[DFT (PBEsol)] cobalt nickel silicide Co₃NiSi₈ [C2/m, monoclinic], under biaxial strain of +0.5% in the (001) plane: maximum distance from Si to its first-shell neighbors = 2.338 Å, strain perpendicular to the (001) plane = -0.499 %
[DFT (PBE)] W₅GeSi₉ [Fmm2, orthorhombic], under biaxial strain of -3% in the (001) plane: maximum distance from Si to its first-shell neighbors = 2.703 Å, strain perpendicular to the (001) plane = 1.319 %
[DFT (PBE)] tungsten molybdenum silicide W₂MoSi₆ [Fmmm, orthorhombic], uniaxial strain ∥ [010]: -0.8%: maximum distance from Si to its first-shell neighbors = 2.645 Å, average transverse strain = 0.140 %
[DFT (r2SCAN)] TiTaSiGe [Pmmn, orthorhombic], under biaxial strain of +2.4% in the (100) plane: maximum distance from Si to its first-shell neighbors = 3.042 Å, strain perpendicular to the (100) plane = -2.046 %
[DFT (PBE)] Hf4Sn2SiGeO16 [Pmmm], +0.5% uniaxial strain along [010]: maximum distance from Si to its first-shell neighbors = 1.950 Å, average transverse strain = -0.087 %
[DFT (PBEsol)] GeSiO₄ [C2, monoclinic], under biaxial strain of -2% in the (001) plane: maximum distance from Si to its first-shell neighbors = 1.633 Å, strain perpendicular to the (001) plane = 0.497 %
[DFT (r2SCAN)] Ru3Pd2Ge2Si3 [Cmmm], at 1.5 GPa: maximum distance from Si to its first-shell neighbors = 2.617 Å, relative change in volume ΔV/V_0 = -0.696 %
[DFT (r2SCAN)] Ge₂Si₃ [C2/m, monoclinic], under biaxial strain of -2% in the (001) plane: maximum distance from Si to its first-shell neighbors = 2.375 Å, strain perpendicular to the (001) plane = 1.203 %
[DFT (PBEsol)] SnSi2O6 [C222], -2.4% uniaxial strain along [010]: maximum distance from Si to its first-shell neighbors = 1.623 Å, average transverse strain = 0.752 %
[DFT (PBEsol)] tin silicide SnSi [Pmma, orthorhombic], under biaxial strain of -2% in the (010) plane: maximum distance from Si to its first-shell neighbors = 2.568 Å, strain perpendicular to the (010) plane = 2.084 %
[DFT (PBEsol)] Ti3MoSi8 [C222], -0.5% biaxial strain in the (001) plane: maximum distance from Si to its first-shell neighbors = 3.184 Å, strain perpendicular to the (001) plane = 0.179 %
[DFT (PBEsol)] Ti₄Si₃Ge [Pmmm, orthorhombic], under biaxial strain of -1% in the (010) plane: maximum distance from Si to its first-shell neighbors = 2.869 Å, strain perpendicular to the (010) plane = 1.298 %
[DFT (PBEsol)] GeSi₃O₈ [Cmmm, orthorhombic], under biaxial strain of +1.6% in the (001) plane: maximum distance from Si to its first-shell neighbors = 1.890 Å, strain perpendicular to the (001) plane = -0.825 %
[DFT (PBEsol)] Si4CGe3 [Amm2], +0.8% uniaxial strain along [010]: maximum distance from Si to its first-shell neighbors = 2.311 Å, average transverse strain = -0.218 %
[DFT (PBEsol)] Ni₄SiGe₃ [Pm, monoclinic], uniaxial strain ∥ [010]: +2%: maximum distance from Si to its first-shell neighbors = 2.426 Å, average transverse strain = -0.818 %
[DFT (PBEsol)] β-Y₂Si₂O₇ [C2/m, monoclinic], under biaxial strain of -1.5% in the (001) plane: maximum distance from Si to its first-shell neighbors = 1.639 Å, strain perpendicular to the (001) plane = 1.740 %
[DFT (PBE)] GeSi2 [C2/c], -2.4% biaxial strain in the (001) plane: maximum distance from Si to its first-shell neighbors = 2.428 Å, strain perpendicular to the (001) plane = 0.802 %
[DFT (PBE)] Sn₃GeSi₂N₈ [Pm, monoclinic], under biaxial strain of -1% in the (001) plane: maximum distance from Si to its first-shell neighbors = 1.830 Å, strain perpendicular to the (001) plane = 0.754 %
[DFT (PBEsol)] Sn7Si [Cm], +1.5% biaxial strain in the (001) plane: maximum distance from Si to its first-shell neighbors = 2.699 Å, strain perpendicular to the (001) plane = -1.220 %
[DFT (PBE)] tantalum niobium silicide Ta₂NbSi₆ [C222, orthorhombic], under biaxial strain of +0.8% in the (100) plane: maximum distance from Si to its first-shell neighbors = 2.878 Å, strain perpendicular to the (100) plane = -0.325 %
[DFT (PBE)] WGeSi [Cmmm, orthorhombic], under biaxial strain of +2.4% in the (001) plane: maximum distance from Si to its first-shell neighbors = 2.815 Å, strain perpendicular to the (001) plane = -0.807 %
[DFT (PBEsol)] TiVSi4 [Amm2], -1.2% biaxial strain in the (010) plane: maximum distance from Si to its first-shell neighbors = 3.035 Å, strain perpendicular to the (010) plane = 0.981 %
[DFT (PBE)] orthorhombic PtSi [Pnma, orthorhombic], uniaxial strain ∥ [001]: +1.6%: maximum distance from Si to its first-shell neighbors = 2.880 Å, average transverse strain = -0.539 %
[PBE+D3(BJ)] edgarbaileyite (Hg₆Si₂O₇), uniaxial strain ∥ [100]: -0.8%: maximum distance from Si to its first-shell neighbors = 1.659 Å, average transverse strain = 0.353 %